Calculated properties

Crystal	Symmetry	Case	Functional	Remark	Result
Ni<sub>2</sub>Si<sub>3</sub>	P6<sub>3</sub>/mmc, hexagonal	-	HSE06 hybrid DFT	-	density of states within about 0.4 eV of the Fermi energy 0.215 states/eV per atom
Sc<sub>6</sub>InGa	P4/mmm, tetragonal	Ta dopant on a Sc site (next to 4 In and 8 Sc), 1 out of 24	optB88-vdW	doubtful: it includes the strain energy of another functional's geometry	ΔE<sub>sub</sub> 0.93 eV